{"compound": "α-Al2O3", "space_group": "R-3c", "system": "Y_{Al}-Ge_{Al} pair, charge 0, spin 1/2, about C3 symmetry, nucleus: Al with 6 O at 1.84 to 1.99 Å, 3.49 Å from the atom with the most spin, mean of 3 alike", "method": "DD-PBE0 on HSE06 geometries", "remark": "this charge is never the stable one", "²⁷Al nuclear quadrupole coupling constant (NQCC) [MHz]": -3.34, "∫(ρ↑ − ρ↓) dV over the atom's Voronoi cell [electrons]": 0.002}
{"compound": "gas-phase dissociative electron attachment e⁻ + Ti(SiH3)(NMe2)3 → Ti(NMe2)3 + SiH3⁻", "method": "PBE0-D3(BJ)//ωB97X-D3(BJ)", "remark": "not checked against measurements", "minimum energy thermochemically required for the reaction at 0 K [eV]": 1.10}